Simulation summary

Within hybrid DFT (HSE06), the (110) surface of Hf2MnRh (P4/mmm) (11.2 Å film) is found to have a calculated band gap of 0.00 eV.
The (110) surface of RuTl2Cl2Br4 (C2/m) (22.6 Å thin film) was studied in DFT (PBEsol), where its calculated band gap equals 0.00 eV.
The (0001) surface of Co2Fe7 (P-3m1) (14.6 Å thin film) was studied in DFT (PBEsol), where its calculated band gap equals 0.00 eV.
Within DFT (PBEsol), the (100) surface of VW (P4/nmm) (9.2 Å film) is found to have a calculated band gap of 0.00 eV.
Within MGGAC, an ultrathin sheet of TeSe2 (R-3m) (layer number N = 1) is found to have a calculated band gap of 0.97 eV.
MoSnIn2O8 (Cmmm) was studied in HSE12, where its calculated band gap equals 2.69 eV.
The (10-11) surface of Sn3Pt2 (R-3c) (5.6 Å thin film) was studied in DFT (PBEsol), where its calculated band gap equals 0.00 eV.
Within hybrid DFT (HSE06), the (110) surface of ZnAgY4 (P4/mmm) (7.5 Å thin film) is found to have a calculated band gap of 0.00 eV.